| compound | theory | remark | dissociation energy at 0 K [eV] |
|---|---|---|---|
| gas-phase dissociation AlMe2(NSi2H6) → AlMe(NSi2H6) + CH3 | B2GP-PLYP-D3(BJ)//ωB97X-D3(BJ) | not checked against measurements | 3.49 |
| Cl atom loss from gaseous AlCl(OH₂) to form Al(OH₂) | PBE0-D3(BJ)//ωB97X-D3(BJ) | not checked against measurements; a structure keeps a stray imaginary mode | 5.07 |